[PET-MAD-S 1.6 (machine-learned potential)] Hf4PdCd (No. 12): volume = 20.4 Å³/atom
[PBE+D3(BJ)] Si2CGe (No. 31), (100)-oriented surface, t_film = 9.9 Å (remark: doubtful: it includes the strain energy of another functional's geometry): surface energy = 0.80 J/m2
[PBEsol] Fe2Co3Ga (P4/mmm), (110) surface, 4.0 Å film: mean distance to the nearest neighbour = 2.346 Å, distance between the film's outermost nuclei = 2.669 Å, shortest distance between two atoms = 2.313 Å
[LDA] SbVC2 (R3m), sheet, 1 layer (remark: doubtful): electron affinity = 5.73 eV
[LDA] SrCa2Hg3 (P-3m1) (remark: doubtful: it includes the strain energy of another functional's geometry): energy of mixing from SrHg and CaHg in the Pm-3m structure = 13.76 meV/atom
[MACE-MPA-0+D3(BJ) (machine-learned potential)] ordered GaSe0.75S0.25 (No. 156), neutral hydrogen in an interstitial position, +2% biaxial (0001) strain, 32-atom supercell, elemental reference states: formation energy = 0.64 eV
[PBEsol] Hf2SiGeO8 (No. 71): mean distance from Ge to its 6 nearest neighbours = 1.939 Å
[r²SCAN+rVV10] HgIn2 (No. 139): density of states within about 0.4 eV of the Fermi level = 0.409 states/eV per atom
[PBE] ordered Hg0.5Zn0.5S (No. 160), (11-20)-oriented surface, t_film = 4.0 Å: ionization potential = 5.95 eV
[r²SCAN] ordered Hf0.5Zr0.5N (No. 187), (11-20)-oriented surface, t_film = 6.3 Å (remark: doubtful: it includes the strain energy of another functional's geometry): surface energy = 2.55 J/m2
[PBEsol] ReMoW2S8, 2D sheet: density of states within about 0.4 eV of the Fermi level = 0.262 states/eV per atom, highest zone-centre vibration of the computed cell = 433.4 cm⁻¹
[PBEsol] ordered KBr0.25Cl0.75 (No. 221): mean electronic relative permittivity = 2.438, long-wavelength refractive index (mean over directions) = 1.562, birefringence (extraordinary less ordinary index) = 0.000
[WC] MgZnSi2O6 (No. 146), antimony replacing magnesium, 1 out of 4: net spin moment of the cell = 1 μB, largest spin moment on one atom = 0.336 μB
[PBE] ordered Cd0.5Hg0.5S (No. 160), (11-20)-oriented surface, t_film = 4.1 Å (remark: doubtful: it includes the strain energy of another functional's geometry): surface energy = 0.20 J/m2
[SCAN] Ge2TeSe, sheet: ionization potential = 4.48 eV
[PBE+D3(BJ)] BiTaS4 (No. 8), 2D sheet, 3-layer slab (remark: doubtful: the cells may differ in a second way, such as a distortion that only some of them made, so their differences needn't come from the stated change): cleavage energy = 0.45 J/m2
[PBEsol] Ti2WAl9 (P4/mmm), neutral W-on-Al antisite (site 3 of 4), 24-atom cell, from the pure elements: formation energy = 0.34 eV
[PBEsol] InAl2P2As (No. 44), (100)-oriented surface, t_film = 6.0 Å: calculated smallest direct gap = 0.734 eV
[PBEsol] PtS2 (No. 164), 2D sheet, thickness 1 layer: calculated smallest direct gap = 1.901 eV
[PBE0@PBE] GeSi2O6 (C2), B substituting for Si, 1 in 8: calculated widest gap near the Fermi level = 5.192 eV, calculated gap between filled and empty levels = 1.431 eV, net spin moment of the cell = 1 μB, largest spin moment on one atom = 0.156 μB
[PBE] Mg3O2Se (No. 164), (11-20)-oriented surface, t_film = 6.6 Å: electron affinity = 3.72 eV
[PBE] Pb2TiSnO6 (Fm-3m): bulk modulus = 159 GPa
[PET-MAD-S 1.6 (machine-learned potential)] BaCu2PAs (No. 107): volume = 20.0 Å³/atom
[PBEsol] Pb3STe2 (No. 164), (10-10)-oriented surface, t_film = 15.6 Å: calculated smallest direct gap = 0.517 eV
[PBEsol] Nb2MoCN2 (No. 187), ruthenium replacing molybdenum, 1 out of 4 (remark: doubtful: it includes the strain energy of another functional's geometry): substitution energy = 2.99 eV
[rVV10] Sn2Pb3Ge3Te2Se6 (No. 8): hole mass (harmonic mean over directions) = 0.464 m_e
[PBEsol] ordered Ga0.2Al0.8As (No. 82), (100)-oriented surface, t_film = 18.0 Å: ionization potential = 4.99 eV
[PBE+D3(BJ)] ordered WSe1.5Te0.5 (No. 156), phosphorus replacing tellurium, dopant: P, 11.1%: calculated widest gap near the Fermi level = 0.716 eV, calculated gap between filled and empty levels = 0.000 eV
[SevenNet-0 (machine-learned potential)] boron carbide (B13C2), neutral boron vacancy (next to 2 C), 30-atom supercell, C-rich conditions: formation energy = 1.05 eV
[LDA] NiBrI (No. 160): largest spin moment on one atom = 1.187 μB
[PBEsol] Ti3AlN4 (No. 156): density of states within about 0.2 eV of the Fermi level = 0.607 states/eV per atom
[PET-MAD-S 1.6 (machine-learned potential)] ordered Ta0.5Nb0.5Ru (No. 123), (110)-oriented surface, t_film = 8.5 Å: surface energy = 2.63 J/m2